Simulation summary

Zn2GeO4 (R-3) was studied in r²SCAN with independent particles and HSE06's gap, at 589 nm, where its birefringence Δn at 589 nm for a photon energy below the direct gap equals 0.024 and its index of refraction at λ = 589 nm (if hν is below the direct bandgap) equals 1.77.

A (010) slab of monoclinic CaGa₂O₄ (calcium gallium oxide) (P2₁/m) was studied in DFT-r2SCAN, where its ionization energy equals 5.5 eV.

SnVO4 (Cmmm) was studied in Boltzmann equation in the hybrid HSE06, where its coherence fraction κC/κL at room temperature (HSE06, BTE) equals 2.35 % and its mean relative phonon linewidth at room temperature (BTE, HSE06) equals 2.20 %.

tetragonal Zr₄CuGe (zirconium copper germanide) (P4/mcc) was studied in DFT-r2SCAN, where its ΔHf equals -0.4 eV per atom.

Within B3LYP, orthorhombic AlCuSeS (I2₁2₁2₁) is found to have an ε_inf of 5.70, a frequency of the lowest-lying optic mode at the zone centre of 70 1/cm and an ω_max(Γ) with LO–TO splitting of 445 1/cm.

Measurements on MgTe (phase not stated) find a cohesive energy of 571 kJ/mol (heats of formation). Measurements on MgTe (wurtzite, P63mc) find a density of 3.86 g/cm³ (calculated density). Within r²SCAN+rVV10, NiAs-type MgTe (P6₃/mmc) is found to have a density of 4.85 g/cm3, an energy above the lowest-energy combination of other phases of 23 meV per atom and a cohesive energy per atom of 3.17 eV per atom.

In experiments on Sr2FeMoO6 (tetragonal double perovskite, I4/m), the saturation magnetisation is 0.339 T (low-temperature limit). cubic Sr₂FeMoO₆ (strontium iron molybdenum oxide) (Fm3̄m) was studied in DFT-r2SCAN, where its maximum magnetic moment on an individual atom equals 3.74 Bohr magnetons, its magnetization equals 0.38 T, its absolute value of the spin polarization at EF equals 100 % and its energetic preference for ferromagnetism over the lowest-lying alternative ordering equals 17 meV per magnetic atom.

Within r²SCAN, from the optical spectrum, tetragonal Zr₅MnSb₂ (zirconium manganese antimonide) (I4/mcm) is found to have a ħω_p (Drude) of 2.23 eV.

A (100) slab of cubic CuNi₂O₄ (copper nickel oxide) (Fd3̄m) was studied in DFT-r2SCAN, where its electron work function equals 5.3 eV.

Within r²SCAN+U, trigonal Na₃Co₂AlO₆ (sodium cobalt aluminum oxide) (P3̄m1) is found to have a density of 4.59 g/cm3 and an energy above the lowest-energy combination of other phases of 10 meV per atom.

Within strained cells' stresses (r²SCAN+rVV10), chalcopyrite Ga₂AsP is found to have a P-wave modulus M as provided to AMSET of 153 GPa.

Ca3CdO4 (Cmmm) was studied in DFT-HSE06, where its ΔHf equals -2.5 eV per atom.

monoclinic Zn₃Al₂Te₆ (zinc aluminum telluride) (C2) was studied in HSEsol, where its ΔHf equals -0.6 eV per atom.

monoclinic Ag₂SiS₃ (P2₁/c) was studied in DFT-r2SCAN, where its bulk modulus K equals 42 GPa.

BaHgS2 (Pmc21) was studied in TASK, where its computed min. direct gap minus Eg (TASK mGGA) equals 0.05 eV.

Experimentally, GaInO3 (β-Ga2O3 type, C2/m) has a band gap of 3.3 eV (approximate). GaInO₃ II was studied in DFT-HSE06, where its computed direct gap Eg^dir equals 3.58 eV and its computed band gap in the presence of spin-orbit coupling equals 3.34 eV.

Al6IrO12 (R-3) (temperature: 300) was studied in Boltzmann equation in the hybrid HSE06 (remark: without scattering by spins), where its direction-averaged lattice thermal conductivity κ_lat at room temperature from the HSE06 phonon BTE equals 9.34 W/(m K), its lattice thermal conductivity along the least conductive direction at room temperature (BTE, HSE06) equals 8.98 W/(m K) and its max/min LTC anisotropy at room temperature (DFT-HSE06 + BTE) equals 1.12.

A (101̄2) slab of trigonal YTi₂N₃ (yttrium titanium nitride) (P3̄m1) was studied in DFT-r2SCAN, where its electron work function equals 2.2 eV.

hexagonal Ti₃PtC₂ (titanium platinum carbide) (P6₃/mmc) was studied in DFT-r2SCAN, where its volume equals 12 A^3/atom.

As measured, InAgGeSe4 (tetragonal) has a band gap of 1.58 eV. Within DFT-HSE06, tetragonal InAgGeSe₄ (I4̄) is found to have a computed bandgap energy of 1.9 eV.

tetragonal Lu₂CuO₄ (lutetium copper oxide) (I4/mmm) was studied in r²SCAN+U, where its modulus of elasticity in shear equals 63 GPa and its Young's modulus E equals 168 GPa.

Within HSE06+D3, rhombohedral CaBi₂Se₄ (calcium bismuth selenide) (R3̄m) is found to have a computed bandgap energy of 1.1 eV.

Within DFT-r2SCAN, tetragonal FeSb₂O₆ (211) (P4₂/mnm) is found to have a surface energy of 1.0 J/m^2.

Within DFT-r2SCAN, hexagonal Y₅Ge₃C (P6₃/mcm) is found to have a photon-energy span of the hyperbolic band of 0.00 eV, a CIE 1976 a,b chroma of 7, a lightness index L* of 72.2, a color coordinate a* of -7, a b* of 3 and a minimum plasma frequency over polarization directions of 1.09 eV.